With PBEsol+D4, we obtain for the rhombohedral ordered MgSe0.5Te0.5(11-20) surface (#166) (12.1 Å thick layer) a VBM depth below vacuum of 4.81 eV. Calculations on the rhombohedral Ti4TaRu3Cu2(11-20) surface (#160) (8.7 Å thick layer) with r2SCAN+rVV10 yield a DOS within ~0.2 eV of E_F of 0.823 states/eV per atom. Calculations on the monoclinic Ca2Rh2Sb(100) surface (#15) (19.2 Å thick layer) with HSE06 yield a calculated energy gap of 0.00 eV. Calculations on a neutral Li interstitial in Rb2ZnGe (Cmcm) (32-atom cell) with N12 (remark: doubtful) yield a total magnetic moment per cell of 0.249 μ_B and a max. atomic spin moment m_s of 0.012 μ_B. Calculations on the monoclinic CuHgInTe3(010) surface (#8) (11.1 Å thick layer) with WC yield a VBM depth below vacuum of 4.73 eV. Calculations on the orthorhombic ordered Ba0.5Sr0.5Ge(010) surface (#26) (18.8 Å thick layer) with r2SCAN+D3(BJ)-ATM yield a surface energy σ of 0.83 J m-2. With vdW-DF, we obtain for the point defect Hf_Ir in arsenopyrite-type IrN2 (1 of 16 replaced) (remark: doubtful: it includes the strain energy of another functional's geometry) an energy of substitution of -2.92 eV. With r2SCAN, we obtain for the hexagonal ZrNiAl(10-10) surface (#189) (5.9 Å thick layer) an average nearest-neighbour interatomic distance of 2.521 Å, an extent of the slab's atomic coordinates along the surface normal of 4.535 Å and a smallest interatomic separation of 2.404 Å. With HSE06, we obtain for the rhombohedral RbEuS2(11-20) surface (#166) (4.1 Å thick layer) (remark: doubtful: the result may have an error that comes from the set-up or the analysis) a max. atomic spin moment m_s of 6.162 μ_B. Calculations on the neutral point defect H_i in trigonal La2Y3LuO9 (#156) (simulation box of 45 atoms) with HSE06 yield a calculated widest band gap in the vicinity of the Fermi level of 4.080 eV, a calculated gap between the highest occupied and lowest unoccupied levels of 1.107 eV, a total magnetic moment per cell of 1 μ_B and a max. atomic spin moment m_s of 0.143 μ_B. Calculations on the monoclinic Pt3Pd7(100) surface (#12) (13.7 Å thick layer) with r2SCAN yield a work function Φ of 5.01 eV. Calculations on the orthorhombic NbPdSi(010) surface (#62) (5.6 Å thick layer) with r2SCAN+D3(BJ)-ATM yield a work function Φ of 4.47 eV. With PBEsol+D3(BJ), we obtain for the tetragonal Rb2AsOF5(100) surface (#107) (11.8 Å thick layer) a calculated lowest direct bandgap of 3.542 eV. Calculations on a neutral Mg interstitial in Mg2Pb5Se7 (P-1) (28-atom cell) with HISS+SOC yield a calculated gap between the highest occupied and lowest unoccupied levels of 0.000 eV. With r2SCAN, we obtain for the neutral point defect Ti_Si in tetragonal TiRh2Si (#139) (simulation box of 32 atoms) a DOS within ~0.4 eV of E_F of 0.427 states/eV per atom. With HSE06, we obtain for the point defect Zn_Cu in trigonal YScCu2O4 (#164) (1 of 8 replaced) a calculated widest band gap in the vicinity of the Fermi level of 2.231 eV, a calculated gap between the highest occupied and lowest unoccupied levels of 0.444 eV, a total magnetic moment per cell of 1 μ_B and a max. atomic spin moment m_s of 0.189 μ_B.